DFT results

Co2NiAl3 (P4/mmm), (101) surface, 10.7 Å film by DFT-HSE06 => electronic DOS in a window of about ±0.2 eV centered on the Fermi energy 0.342 states/eV per atom
PtNi3 (I4/mmm), (100) surface, 5.4 Å film by DFT-PBEsol => electronic DOS in a window of about ±0.2 eV centered on the Fermi energy 1.583 states/eV per atom, spin polarization ratio near the Fermi energy -64.34 %, max. atomic spin moment ms 0.837 μB